DFT results

MnNbTe₅ (space group P2₁/m) by r²SCAN+rVV10 -> energy cost of exfoliation per unit area (ΔE_exf) 24.2 meV/Å², energy cost per atom of exfoliating a layer 74 meV atom⁻¹, N(EF) of the monolayer 0.26 per eV per atom, band overlap energy of an isolated layer 0.38 eV, monolayer work function 4.46 eV
Ba₃Sb₂O (space group Pbam), Ba vacancy, site 4g at 0.03 0.17 0, in the growth that favours it most by r²SCAN+rVV10 with HSE06 band edges (remark: further charges may be stable) -> formation energy E_f of the defect with charge -2 for a Fermi level at the top of the valence band 2.29 eV